First-principles data

## amorphous InGaZnO4 of low density (4.75 g/cm³), In atom (with a share of the trapped electrons; neighbours O at 2.01, 2.19 and 2.31 Å; nearest metal In at 2.72 Å; 2.7 Å from the defect) at interstitial H (charge -1; as a hydroxyl; nearest metals Zn at 2.6 Å, Zn at 2.6 Å, In at 2.7 Å, Ga at 2.8 Å and Ga at 3.1 Å)
HSE06 ΔSCF on r2SCAN geometries results
remark: not checked against measurements; a learned potential made the glass; metals trap two of the electrons, and in HSE06 such forms are almost never as stable as charge +1; without the cell's charged background, about 0.2 eV higher per unit of positive charge
ΔEB(In 3d) with respect to the pristine-film In average: -0.04 eV